Within r²SCAN+rVV10 with HSE06 band edges, the H_i defect in barium disulfide (BaS2) (C2/c, no. 15) (at the defect's most favorable μ limit) is found to have a defect formation energy with E_F halfway between the VBM and CBM of 1.82 eV.